Calculated properties

Q: What does PET-OMat-S (machine-learned potential) give for a neutral Zn vacancy (next to 4 Se) in BeZn2Se2Te (P3m1) (24-atom cell, from the pure elements)?
A: The formation energy is 3.0 eV.

Task: estimate the WC result for Mo10Si5P (C2).
Answer: density of states within about 0.4 eV of the Fermi level 0.723 states/eV per atom

Task: estimate the rVV10 result for a free-standing 2D crystal of Tl₂ReBr₆ (C2/m) (2-layer) (remark: not the ground state).
Answer: electron effective mass 0.86 m_e

Q: What does r2SCAN+D3(BJ) give for Ca4Ag4Te4I3Cl (Cm)?
A: The electron effective mass is 0.32 m_e.